Simulation summary

Within binary-encounter-Bethe (BEB) theory on Hartree-Fock orbitals with an ωB97M-V threshold, gaseous RuO3F (name: fluorotrioxoruthenium) (remark: not checked against measurements; its ionization threshold is unsure) is found to have a 12 eV total electron ionisation (EI) cross-section of 0.0578 Å², a 15 eV total electron ionisation (EI) cross-section of 0.314 Å² and a 20 eV total electron ionisation (EI) cross-section of 1.25 Å².
gaseous ClOF (name: fluorooxochlorine) was studied in binary-encounter-Bethe (BEB) theory on G0W0 levels//ωB97X-D3(BJ) (remark: not checked against measurements), where its 12 eV total electron ionisation (EI) cross-section equals 0.0825 Å², its 15 eV total electron ionisation (EI) cross-section equals 0.369 Å², its 20 eV total electron ionisation (EI) cross-section equals 1.25 Å², its 30 eV total electron ionisation (EI) cross-section equals 3.02 Å², its 50 eV total electron ionisation (EI) cross-section equals 4.85 Å² and its 70 eV total electron ionisation (EI) cross-section equals 5.53 Å².
Within binary-encounter-Bethe (BEB) theory on G0W0 levels//ωB97X-D3(BJ), gaseous AsF2Br (name: bromodifluoroarsine) (remark: not checked against measurements) is found to have a 12 eV total electron ionisation (EI) cross-section of 0.144 Å², a 15 eV total electron ionisation (EI) cross-section of 1.11 Å², a 20 eV total electron ionisation (EI) cross-section of 3.04 Å², a 30 eV total electron ionisation (EI) cross-section of 6.00 Å², a 50 eV total electron ionisation (EI) cross-section of 8.58 Å² and a 70 eV total electron ionisation (EI) cross-section of 9.27 Å².
Within binary-encounter-Bethe (BEB) theory on G0W0 levels//ωB97X-D3(BJ), gaseous CdCl2 (name: cadmium dichloride) (remark: not checked against measurements) is found to have a 12 eV total electron ionisation (EI) cross-section of 0.104 Å², a 15 eV total electron ionisation (EI) cross-section of 1.71 Å², a 20 eV total electron ionisation (EI) cross-section of 4.17 Å², a 30 eV total electron ionisation (EI) cross-section of 7.73 Å², a 50 eV total electron ionisation (EI) cross-section of 10.6 Å² and a 70 eV total electron ionisation (EI) cross-section of 11.1 Å².